DFT results

Fe15ZnAl4 (P4/mmm) was studied in r²SCAN, where its states at the Fermi level equals 0.42 per eV per atom. Tin-119 Mössbauer spectra of Sc2Ni3IrSn4 (P-4m2) was studied in r²SCAN, where its mean isomer shift against CaSnO3 or SnO2 equals 1.57 mm/s. NaH2As3O9 (P-1) was studied in r²SCAN, where its nearest neighbours (H–O) equals 0.98 Å, its nearest neighbours (As–O) equals 1.62 Å and its nearest neighbours (Na–O) equals 2.32 Å. Within r2SCAN+rVV10, La3CBi (Pnma) is found to have a states at the Fermi level of 0.35 per eV per atom.